First-principles data

r2SCAN+U run on AlRuVO5 (space group P21/c) finished: formation energy = -2.27 eV/atom
r2SCAN+rVV10 run on BiScSnO5 (space group I4/mmm) finished: formation energy = -2.20 eV/atom
r2SCAN run on Hf2Se3 (space group Fddd) finished: formation energy = -1.43 eV/atom
r2SCAN run on Ba3HfO5 (space group Immm) finished: formation energy = -3.22 eV/atom
r2SCAN run on AlHf3N5 (space group Pm) finished: formation energy = -1.72 eV/atom
r2SCAN+rVV10 run on KAuTe (space group Pmma) finished: formation energy = -0.72 eV/atom
r2SCAN run on KTiTe2 (space group P-3m1) finished: formation energy = -1.03 eV/atom
r2SCAN run on Mn2Co5Be (space group Amm2) finished: formation energy = -0.09 eV/atom
r2SCAN+rVV10 run on CuTaWO7 (space group P1) finished: formation energy = -2.17 eV/atom
r2SCAN+rVV10 run on Mg2Fe2Se5 (space group C2/m) finished: formation energy = -0.74 eV/atom
r2SCAN+rVV10 run on GeTeSe (space group P2_1/c) finished: formation energy = -0.14 eV/atom
r2SCAN+rVV10 run on Ag2TaNbTe5 (space group Cmc2_1) finished: formation energy = -0.24 eV/atom